Within DFT-r2SCAN, AcHgO₆I [P312, #149] (+1% biaxial strain in the (10-10) plane) is found to have a calculated band-gap energy of 2.0 eV.